DFT results

crystal	space group	theory	result
Cu₂Si₃P₅	C2	PBEsol	mean linear thermal expansion at 300 K in the full quasi-harmonic approximation by PBEsol 4.8 10⁻⁶/K; share of the other modes' expansion at 300 K that stiffening modes cancel, by PBEsol 19 %
Ti₅Si₃C	P6₃/mcm	PBEsol	mean linear thermal expansion at 300 K in the full quasi-harmonic approximation by PBEsol 8.3 10⁻⁶/K; share of the other modes' expansion at 300 K that stiffening modes cancel, by PBEsol 0.0 %
GaGe2Sb	R3m	PBEsol	mean linear thermal expansion at 300 K in the full quasi-harmonic approximation by PBEsol 7.1 10⁻⁶/K; share of the other modes' expansion at 300 K that stiffening modes cancel, by PBEsol 16 %
SmPdP	P63/mmc	PBEsol	mean linear thermal expansion at 300 K in the full quasi-harmonic approximation by PBEsol 9.9 10⁻⁶/K
ScSiB	I41md	PBEsol, fully quasi-harmonic	mean linear thermal expansion at 300 K in the full quasi-harmonic approximation by PBEsol 7.9 10⁻⁶/K
Ni₂H₃	P3̄m1	PBEsol	mean linear thermal expansion at 300 K in the full quasi-harmonic approximation by PBEsol 27.4 10⁻⁶/K; share of the other modes' expansion at 300 K that stiffening modes cancel, by PBEsol 0.0 %
Nb₂BN	Cmcm	PBEsol, fully quasi-harmonic	mean linear thermal expansion at 300 K in the full quasi-harmonic approximation by PBEsol 5.9 10⁻⁶/K
SrRu₄As₁₂	Im3̄	PBEsol	mean linear thermal expansion at 300 K in the full quasi-harmonic approximation by PBEsol 9.0 10⁻⁶/K; share of the other modes' expansion at 300 K that stiffening modes cancel, by PBEsol 0.0 %
Ti₂MoSn	Cmcm	PBEsol, fully quasi-harmonic	mean linear thermal expansion at 300 K in the full quasi-harmonic approximation by PBEsol 8.5 10⁻⁶/K
Mg₃ZrHg₅	I4mm	PBEsol	mean linear thermal expansion at 300 K in the full quasi-harmonic approximation by PBEsol 26.5 10⁻⁶/K; share of the other modes' expansion at 300 K that stiffening modes cancel, by PBEsol 0.0 %
Ni2SnP	Pnma	PBEsol	mean linear thermal expansion at 300 K in the full quasi-harmonic approximation by PBEsol 10.7 10⁻⁶/K; share of the other modes' expansion at 300 K that stiffening modes cancel, by PBEsol 0.0 %
Mn₂Fe₃B₄	Immm	PBEsol	mean linear thermal expansion at 300 K in the full quasi-harmonic approximation by PBEsol 6.4 10⁻⁶/K; share of the other modes' expansion at 300 K that stiffening modes cancel, by PBEsol 1 %
MgBe₂N₂	P3̄m1	PBEsol, fully quasi-harmonic	mean linear thermal expansion at 300 K in the full quasi-harmonic approximation by PBEsol 8.6 10⁻⁶/K
ThPtSi	I4₁md	PBEsol	mean linear thermal expansion at 300 K in the full quasi-harmonic approximation by PBEsol 7.9 10⁻⁶/K; share of the other modes' expansion at 300 K that stiffening modes cancel, by PBEsol 0.0 %; mismatch with 8 × 10⁻⁶/K of the mean linear thermal expansion from 300 to 1000 K by PBEsol 0.0 10⁻⁶/K
MgRuB	Fddd	PBEsol	mean linear thermal expansion at 300 K in the full quasi-harmonic approximation by PBEsol 6.6 10⁻⁶/K; share of the other modes' expansion at 300 K that stiffening modes cancel, by PBEsol 0.0 %
Zr₅AlSb₃	P6₃/mcm	PBEsol	mean linear thermal expansion at 300 K in the full quasi-harmonic approximation by PBEsol 9.4 10⁻⁶/K; share of the other modes' expansion at 300 K that stiffening modes cancel, by PBEsol 0.0 %
Y₄PdIn₁₂	Im3̄m	PBEsol	mean linear thermal expansion at 300 K in the full quasi-harmonic approximation by PBEsol 17.9 10⁻⁶/K; share of the other modes' expansion at 300 K that stiffening modes cancel, by PBEsol 0.0 %; mismatch with 21 × 10⁻⁶/K of the mean linear thermal expansion at 300 K by PBEsol 4.8 10⁻⁶/K
CaPb3Te4	Pm-3m	PBEsol, fully quasi-harmonic	mean linear thermal expansion at 300 K in the full quasi-harmonic approximation by PBEsol 18.8 10⁻⁶/K
LuCu₄Ga	F4̄3m	PBEsol	mean linear thermal expansion at 300 K in the full quasi-harmonic approximation by PBEsol 16.0 10⁻⁶/K; share of the other modes' expansion at 300 K that stiffening modes cancel, by PBEsol 0.0 %
Y₂RhB₆	Pmma	PBEsol	mean linear thermal expansion at 300 K in the full quasi-harmonic approximation by PBEsol 7.3 10⁻⁶/K; share of the other modes' expansion at 300 K that stiffening modes cancel, by PBEsol 0.0 %
ZrAuAl	F-43m	PBEsol, fully quasi-harmonic	mean linear thermal expansion at 300 K in the full quasi-harmonic approximation by PBEsol 7.8 10⁻⁶/K
SrCaPb	Pnma	PBEsol	mean linear thermal expansion at 300 K in the full quasi-harmonic approximation by PBEsol 18.8 10⁻⁶/K; share of the positive part of the expansion at 300 K that modes with a negative Grüneisen parameter cancel, by PBEsol 1 %
PaBO₄	I4₁/amd	PBEsol, fully quasi-harmonic	mean linear thermal expansion at 300 K in the full quasi-harmonic approximation by PBEsol 4.9 10⁻⁶/K
rock-salt lanthanum monoselenide	-	PBEsol	mean linear thermal expansion at 300 K in the full quasi-harmonic approximation by PBEsol 10.7 10⁻⁶/K; share of the other modes' expansion at 300 K that stiffening modes cancel, by PBEsol 2 %